[DFT (r2SCAN)] Ga₂Pt₃La₂ [Cmcm]: electron occupation of the 4s subshell per gallium atom = 1.1, normalized first moment of the occupied Ga 4s projected density of states about EF = -6.67 eV, electron occupation of the 4p subshell per gallium atom = 2.1, normalized first moment of the occupied Ga 4p projected density of states about EF = -3.27 eV
[DFT (r2SCAN)] ZnCu₁₂Ge₃ [P4/mmm]: electron occupation of the 4p subshell per germanium atom = 3.4, normalized first moment of the occupied Ge 4p projected density of states about EF = -4.29 eV